Calculated properties

CoPt3 (R-3m), (10-10) surface, 7.8 Å thick film by DFT (PBEsol) => average DOS within approximately ±0.2 eV of the Fermi level 1.333 states/eV per atom, spin polarization near the Fermi level -20.47 %, largest on-site spin moment 2.065 μ_B
Mg2Zn3S4Se (Cm), (010) surface, 5.9 Å film by MACE-MPA-0 (machine-learned potential) => specific surface energy 0.48 J m-2